Computed values

Compound, System, Theory, Remark, Result
bare anatase TiO2(101), "O atom (bonded to 2 H, and to Ti of the surface; donating 2 H bonds to O) of intact adsorbed H2O, coverage 0.86 per nm²", PBEsol ΔSCF on r2SCAN+rVV10 geometries, not checked against measurements, EB(O 1s) − EB(O 1s of O bonded to 2 H in gas-phase H2O) -0.67 eV
Ga2O3 with an amorphous structure, "O atom (neighbours Ga at 1.86 Å (which has 4 O), Ga at 1.90 Å (5 O), Ga at 2.02 Å (6 O)), quenched sample no. 8, free of defects", HSE06 ΔSCF on r2SCAN geometries, not checked against measurements; a learned potential made the glass, core-electron binding energy shift ΔCEBE of O 1s from the O mean in the defect-free film -0.02 eV